Computed values

Fe<sub>2</sub>CoB<sub>2</sub> (space group No. 71) (at 10 GPa) was studied in LDA, where its near-Fermi-level density of states (DOS, window half-width ≈ 0.2 eV) equals 0.832 states/eV per atom, its degree of spin polarisation around E<sub>F</sub> equals -27.89 % and its maximum atom-resolved spin moment equals 1.401 Bohr magnetons.
A nanosheet of ordered TiSe<sub>0.75</sub>Te<sub>1.25</sub> (on the lattice of Zr4Se3Te5) was studied in LDA, where its near-Fermi-level density of states (DOS, window half-width ≈ 0.2 eV) equals 0.558 states/eV per atom.